Simulation summary

When an N atom (in C8H21HfN2O2; bonded to 2 C and Hf; one of 2 alike) of the adsorbed product of the step O-Hf(NEtMe)3* + glycol → O-Hf(NEtMe)2(OCH2CH2OH)* + HNEtMe (earlier: Hf(NEtMe)4 binds at O-H and loses NEtMe as HNEtMe) on silanol-terminated SiO2 (α-cristobalite, (101) face) with 4.9 single ≡Si–OH sites per nm² (at a coverage of 0.61/nm²) is calculated with r2SCAN ΔSCF on r2SCAN+rVV10 geometries (remark: not checked against measurements; the product may have lower forms), the N 1s core-electron binding energy (CEBE) relative to that of N with 2 C and one Hf as bonded neighbors in the free TEMAH molecule is 0.24 eV, the N 1s initial-state shift vs. N bonded to 2 C and Hf in TEMAHf vapor is 0.70 eV and the contribution of final-state effects to the N 1s XPS shift relative to nitrogen bonded to 2 C and Hf in gaseous tetrakis(ethylmethylamido)hafnium is -0.46 eV.

We ran r2SCAN ΔSCF on the germanium–vacancy complex (Ge_Si–V_N) in beta-N4Si3 (charge -3, on the N site with 3 Si at 1.73 to 1.74 Å, atom: N with 2 Si at 1.66 Å and 1 Ge at 2.24 Å, 1.9 Å from the defect) (remark: such values missed their lab check) and found that its N 1s BE shift referenced to the same crystallographic site in the pristine host is -3.35 eV, its N 1s BE shift referenced to the mean over N sites in the pristine host is -3.25 eV, its N 1s BE shift due to initial-state effects, relative to the same lattice site in the pristine bulk is -2.84 eV and its final-state relaxation contribution to the N 1s BE shift from the perfect-lattice value at the same site is -0.51 eV.

When a surface N atom (bonded to 3 H and Ga; donating 3 H bonds to N; level with the surface's top heavy atom; one of 3 alike) of GaN(0001) with its top Ga layer fully capped by NH2 and NH3 in a 3:1 ratio is calculated with PBEsol ΔSCF on r2SCAN+rVV10 geometries (remark: its lab check passed, but had no case like this; the slab has an unscreened polarization field; the slab's own field lowers the top's lines by roughly 0.2 eV against the substrate's), the ΔBE(N 1s) vs. the substrate peak is 2.50 eV.

When an N atom (bonded to 2 C, and to Hf of the surface) of intact adsorbed pyridine on bare monoclinic HfO2(-111) (coverage 0.76 per nm²) is calculated with PBEsol ΔSCF on r2SCAN+rVV10 geometries (remark: not checked against measurements), the core-level N 1s binding-energy shift (relative to N bonded to 2 C in gaseous pyridine) is 0.67 eV.

When an N atom (bonded to O, and to 3 Ru of the surface) of intact adsorbed NO on H_fcc/Ru(0001) at θ_H = 1 (at a coverage of 0.99/nm²) is calculated with PBEsol ΔSCF on r2SCAN+rVV10 geometries (remark: not checked against measurements; a bond of the surface opens), the N 1s BE shift from N with 3 bonded H neighbors in NH3 vapor (WF of the adsorbate-free surface added) is -0.33 eV.

When an N atom (bonded to 2 C and Si, and to Si of the surface; one of 2 alike) of intact adsorbed SiH2(NMe2)2 on bare Si(100) in the p(2×2) buckled-dimer reconstruction (at a coverage of 0.85/nm²) is calculated with r2SCAN ΔSCF on r2SCAN+rVV10 geometries (remark: not checked against measurements; partly dissociated, with a bond stretched by over 18%), the core-level N 1s binding-energy shift (relative to N bonded to 2 C and Si in gaseous SiH2(NMe2)2) is 0.39 eV, the initial-state part of the N 1s shift (relative to N bonded to 2 C and Si in gaseous SiH2(NMe2)2) is 2.71 eV and the final-state (screening) part of the N 1s shift (relative to N bonded to 2 C and Si in gaseous SiH2(NMe2)2) is -2.32 eV.

When an N atom (bonded to 5 Ti at 2.08 to 2.13 Å; 3.2 Å from the defect's centre; in the electrode's outer plane) at Cl on O's site (2.3 Å into the amorphous HfO2 from the electrode's outer plane) in a stack of TiN(001)/a-HfO2/TiN(001) MIM structure with 5.2 added oxygen atoms per nm² is calculated with r2SCAN ΔSCF (remark: atoms' shifts narrowly missed their lab check; one small model of the interface; the stack has a lower, rebuilt form), the ΔEB(N 1s) relative to the same atom in the defect-free system is 0.12 eV.

We ran PBEsol ΔSCF on r2SCAN geometries on lithium incorporated on the aluminum sublattice (Li_Al) in 2H-AlN (charge -2, atom: N with 3 Al at 1.81 to 1.82 Å and 1 Li at 2.02 Å, 2.0 Å from the defect) (remark: such values missed their lab check) and found that its change in nitrogen 1s binding energy from its perfect-crystal value is -2.05 eV.

When an oxygen vacancy (V_O) in sinoite (N2OSi2) (charge 0, atom: N with 3 Si at 1.73 to 1.76 Å, 2.5 Å from the defect) is calculated with r2SCAN ΔSCF (remark: such values missed their lab check), the change in nitrogen 1s binding energy from its perfect-crystal value is -0.05 eV, the initial-state N 1s binding-energy shift with respect to the pristine crystal is 0.17 eV and the screening contribution to the N 1s binding-energy shift with respect to the pristine crystal is -0.22 eV.